Calculated properties

Si$_3$N$_4$ on polar Al$_{0.25}$Ga$_{0.75}$N surfaces, N vacancy (charge +1; 1.2 Å into the amorphous Si3N4 from the interface at the metal face (0001) of Al0.25Ga0.75N; nearest its centre are Ga at 1.8 Å, Si at 1.8 Å and Si at 1.8 Å) in a stack by PBEsol on HSE06 geometries (remark: atoms' shifts narrowly missed their lab check; one small model of the interface) → defect-induced initial-state N 1s core-level shift for one atom 2.9 Å from the defect center 0.53 eV, average initial-state N 1s BE shift due to the defect for the 2 atoms in the lower-valued of 2 groups 3.0 Å from its center 0.49 eV, defect-induced N 1s core-level binding energy shift (initial-state approximation, single atom at 3.0 Å from the defect centre, higher-valued of 2 groups there) 0.75 eV, defect-induced initial-state N 1s core-level shift for one atom 3.1 Å from the defect center 0.50 eV, defect-induced initial-state Si 2p core-level shift for one atom 3.3 Å from the defect center 0.50 eV, defect-induced initial-state Si 2p core-level shift for one atom 3.4 Å from the defect center 0.52 eV
layer of SiO$_2$ on top of Si$_3$N$_4$, Si dangling bond (backed by three N) with P in place of the Si (charge 0; 2.1 Å into the amorphous Si3N4 from the interface; nearest its centre are P at 0.0 Å, N at 1.7 Å and N at 1.7 Å) in a stack by PBEsol on HSE06 geometries (remark: atoms' shifts narrowly missed their lab check; one small model of the interface) → initial-state ΔBE(N 1s) due to the defect (single atom, lower ΔBE of 2 site types 1.7 Å from defect center) 0.36 eV, defect-induced N 1s core-level binding energy shift (initial-state approximation, single atom at 1.7 Å from the defect centre, higher-valued of 2 groups there) 0.43 eV, defect-induced initial-state N 1s core-level shift for one atom 1.8 Å from the defect center 0.19 eV, defect-induced initial-state Si 2p core-level shift for one atom 2.8 Å from the defect center 0.00 eV, defect-induced initial-state Si 2p core-level shift for one atom 3.0 Å from the defect center 0.00 eV, initial-state ΔBE(Si 2p) due to the defect (single atom, lower ΔBE of 2 site types 3.1 Å from defect center) 0.01 eV